Computed values

Task: estimate the r²SCAN result for Ba₂Pd₃As₃ (Immm).
Answer: real permittivity ε′ at 633 nm 2.2 and imaginary part of the dielectric constant at a wavelength of 633 nm 11

Q: What does r²SCAN give for Ti₂CrAl (P4/mmm)?
A: The ΔEf is -0.22 eV/atom.

Task: estimate the r2SCAN+rVV10 result for Ba₂SrInO (P4/mmm).
Answer: O 2p orbital occupancy per atom 5.4 and normalized first moment of the occupied O 2p projected density of states about EF -3.77 eV

Q: What does HSE06 give for Sc₆ReO₁₂ (R-3)?
A: The calculated direct band gap is 1.78 eV.

Q: What does r²SCAN give for CrFe₂Ni (I4/mmm)?
A: The V/N is 11.7 Å³ per atom.

Task: estimate the r2SCAN+rVV10 result for CaSn₂As₂ (R-3m).
Answer: Ca-3d N(EF) per eV per Ca atom 0.023, Sn-5s N(EF) per eV per Sn atom 0.024, Sn-5p N(EF) per eV per Sn atom 0.043, As-4s N(EF) per eV per As atom 0.011 and As-4p N(EF) per eV per As atom 0.038

Q: What does r2SCAN+U give for Tl2NiInF6 (Fm-3m)?
A: The In 5s orbital occupancy per atom is 0.9, the occupied In 5s band center relative to the valence band maximum is -4.25 eV, the In 5p orbital occupancy per atom is 0.6, the occupied In 5p band center relative to the valence band maximum is -7.32 eV, the F 2p orbital occupancy per atom is 5.6 and the occupied F 2p band center relative to the valence band maximum is -6.22 eV.

Q: What does r2SCAN+rVV10 give for Nb₂S₂IBr (Imm2)?
A: The splitting of the top two valence bands is 0.41 eV.

Q: What does r2SCAN+U give for FeP₃O₉ (P2₁2₁2₁)?
A: The Fe 3d orbital occupancy per atom is 5.6, the occupied Fe 3d band center relative to the valence band maximum is -5.48 eV, the P 3p orbital occupancy per atom is 1.1, the occupied P 3p band center relative to the valence band maximum is -5.66 eV, the O 2p orbital occupancy per atom is 5.0 and the occupied O 2p band center relative to the valence band maximum is -2.85 eV.

Q: What does r²SCAN give for Mg₂PdGa₃ (Pmm2)?
A: The Pd 4d orbital occupancy per atom is 9.4, the normalized first moment of the occupied Pd 4d projected density of states about EF is -3.56 eV, the Ga 4s orbital occupancy per atom is 1.2, the normalized first moment of the occupied Ga 4s projected density of states about EF is -6.63 eV, the Ga 4p orbital occupancy per atom is 2.6 and the normalized first moment of the occupied Ga 4p projected density of states about EF is -3.55 eV.

Task: estimate the r²SCAN result for V₅Ge₂As (I4/mcm).
Answer: σ_abs/V for a small spherical nanoparticle in water at λ = 400–700 nm 15 μm²/μm³ and σ_abs/V for a small spherical nanoparticle in water at λ = 700–1350 nm 5.6 μm²/μm³

Task: estimate the r2SCAN+U result for Ca₅MnO₆ (C2/m).
Answer: mean atoms-in-molecules (AIM) charge on Ca 1.52 e, mean atoms-in-molecules (AIM) charge on Mn 1.45 e and mean atoms-in-molecules (AIM) charge on O -1.51 e